## barium monoferrite (BaFe2S4) (space group I4/m), +2.4% biaxial strain in the (001) plane
r2SCAN results
harmonic average of the effective mass of holes over crystal directions: 2.214 m₀
maximum atom-resolved spin moment: 3.263 Bohr magnetons
energy relative to the unstrained structure: 5.597 meV atom⁻¹
⟨σ∥⟩ (tension positive): 1.647 GPa

## double perovskite Na₂LiAlH₆, -1% axial strain in the [110] direction
PBE results
remark: doubtful
harmonic average of the effective mass of holes over crystal directions: 0.630 m₀

## Hf₂ZrSnS₈ (space group I4̄2m)
r2SCAN results
harmonic average of the effective mass of holes over crystal directions: 0.656 m₀

## Al₃As₂Sb (space group I4̄m2), uniaxial ε_[001] = +1.5%, ε⊥ = 0
PBE results
harmonic average of the effective mass of holes over crystal directions: 0.188 m₀
energy relative to the unstrained structure: 1.555 meV atom⁻¹
σ_uniaxial (tensile > 0): 1.363 GPa

## SrPbZrTiO₆ (space group Pmm2)
PBE results
harmonic average of the effective mass of holes over crystal directions: 0.585 m₀

## BaPb₂As₂O₈ (space group P1), (010) in-plane biaxial strain of +1%
PBEsol results
harmonic average of the effective mass of holes over crystal directions: 1.595 m₀
energy relative to the unstrained structure: 0.819 meV atom⁻¹
⟨σ∥⟩ (tension positive): 0.977 GPa

## ScSbO₄ (space group I4̄)
revPBE+D3(BJ)-ATM results
remark: doubtful
harmonic average of the effective mass of holes over crystal directions: 6.081 m₀

## SrSnF₄ (space group P4/nmm)
LDA results
harmonic average of the effective mass of holes over crystal directions: 2.171 m₀

## Ba₃SnTa₂O₉ (space group P6₃/mmc)
r2SCAN results
harmonic average of the effective mass of holes over crystal directions: 0.927 m₀

## Sn2SSe3 (space group P3m1), -2.25% biaxial strain in the (0001) plane
mBJ results
remark: doubtful
harmonic average of the effective mass of holes over crystal directions: 0.603 m₀

## ordered W₀.₅Mo₀.₅Se₂ (space group P6̄m2), (0001) in-plane biaxial strain of -0.8%
TASK results
harmonic average of the effective mass of holes over crystal directions: 0.847 m₀

## MgZnSc₄O₈ (space group F4̄3m), +2.4% axial strain in the [001] direction
GLLB-SC results
remark: doubtful
harmonic average of the effective mass of holes over crystal directions: 1.570 m₀

## rhombohedral lithium metaniobate (space group R3c)
PBE results
harmonic average of the effective mass of holes over crystal directions: 1.895 m₀

## Zr3TiS4Se4 (space group P3m1)
GLLB-SC results
harmonic average of the effective mass of holes over crystal directions: 0.349 m₀

## Sr₃SbCl₃ (space group Pm3̄m)
PBE results
harmonic average of the effective mass of holes over crystal directions: 0.339 m₀

## disodium metasilicate (Na₂SiO₃) (space group Cmc2₁), ε_biax = +2% in the (010) plane, all other strains zero
PBEsol results
remark: doubtful
harmonic average of the effective mass of holes over crystal directions: 3.264 m₀

## ruthenium diphosphide (RuP₂) (space group Pnnm), keeping the FeP₂ lattice
r2SCAN results
harmonic average of the effective mass of holes over crystal directions: 0.255 m₀
Hill-averaged shear modulus GH: 193.9 GPa
Young's modulus E in the Hill approximation: 496.0 GPa
ν (Hill average): 0.279
polycrystalline longitudinal elastic wave velocity vl: 9.377 km/s

## MgLaLuO₄ (space group I4mm)
PBE results
harmonic average of the effective mass of holes over crystal directions: 2.275 m₀

## cubic perovskite magnesium titanium trioxide
PBE+U results
remark: doubtful
harmonic average of the effective mass of holes over crystal directions: 1.409 m₀

## BiScO3 (space group Pnma), -1.5% uniaxial strain along [100]
PBEsol results
harmonic average of the effective mass of holes over crystal directions: 1.886 m₀
energy relative to the unstrained structure: 1.807 meV atom⁻¹
σ_uniaxial (tensile > 0): -2.791 GPa

## MgZnSSe (space group P3m1), pressure: 1.5 GPa
r2SCAN results
harmonic average of the effective mass of holes over crystal directions: 0.454 m₀

## ordered Zr₀.₅Hf₀.₅O₂ (space group P4̄m2), pressure: 12 GPa
PW91 results
harmonic average of the effective mass of holes over crystal directions: 1.121 m₀

## AsAlO3 (space group R3m)
PW91 results
harmonic average of the effective mass of holes over crystal directions: 1.443 m₀

## BaPbSr₂Hf₄O₁₂ (space group I4/mmm), (001) in-plane biaxial strain of +0.5%
PBEsol results
remark: doubtful
harmonic average of the effective mass of holes over crystal directions: 1.280 m₀

## Mg₂Zn₂SeTe₃ (space group Fmm2)
r2SCAN results
harmonic average of the effective mass of holes over crystal directions: 0.388 m₀

## YIn₂AlO₆ (space group R3)
PBEsol results
harmonic average of the effective mass of holes over crystal directions: 2.177 m₀

## ScY₂InO₆ (space group R3)
r2SCAN results
remark: doubtful
harmonic average of the effective mass of holes over crystal directions: 3.136 m₀

## Cd₂Zn₂S₃Se (space group P3m1)
GLLB-SC results
harmonic average of the effective mass of holes over crystal directions: 0.443 m₀

## MgCd₄Zn₃O₈ (space group Pm), -1.2% axial strain in the [001] direction
revTPSS results
remark: doubtful: the gap is so narrow that the bands may be inverted
harmonic average of the effective mass of holes over crystal directions: 0.212 m₀

## chalcopyrite magnesium silicon diphosphide (space group I4̄2d), +0.8% axial strain in the [001] direction
PBEsol results
harmonic average of the effective mass of holes over crystal directions: 0.338 m₀
energy relative to the unstrained structure: 0.121 meV atom⁻¹
σ_uniaxial (tensile > 0): 0.251 GPa

## ordered NaCl₀.₇₅Br₀.₂₅ (space group I4/mmm)
PBE results
harmonic average of the effective mass of holes over crystal directions: 1.784 m₀
Hill-averaged shear modulus GH: 13.60 GPa
Young's modulus E in the Hill approximation: 34.09 GPa
C11: 45.95 GPa
C12: 11.37 GPa

## Sr₂BiTaO₆ (space group Pmm2), keeping the Ba₂BiTaO₆ lattice
revPBE results
remark: doubtful
harmonic average of the effective mass of holes over crystal directions: 1.136 m₀